First-principles data

ZrNb$_{2}$C$_{3}$ in No. 194 / r2SCAN / Fermi-surface variation of the superconducting energy gap Δ calculated with r2SCAN 49 % / intrinsic coherence length ξ$_{0}$ from r²SCAN 81 nm / intrinsic London penetration depth calculated with r²SCAN 62 nm / λ⟨ω²⟩ (r2SCAN) 1148 meV² / ω$_{log}$ (r2SCAN) 33.1 meV